Calculated properties

Compound, Case, Functional, Remark, Result
isolated neutral V–Rb atom pair, "lowest electronic state found, unrestricted calculation", scalar-relativistic MP2, unlike r2SCAN's, 2M_S at R = 1 Å 2
isolated neutral H–Li atom pair, "lowest electronic state found, unrestricted calculation", scalar-relativistic r2SCAN, -, 2M_S at R = 0.8 Å 0.00; 2M_S at R = 0.9 Å 0.00; 2M_S at R = 1 Å 0.00; 2M_S at R = 1.1 Å 0.00; 2M_S at R = 1.2 Å 0.00